First-principles data

formula; system; theory; remark; avg. Mo-Ta bond length, deposit–substrate [Å]
bcc Mo(100) with one adsorbed Ta atom per cell; 159 Å² surface cell; r2SCAN; the bare face reconstructs in this cell; 2.66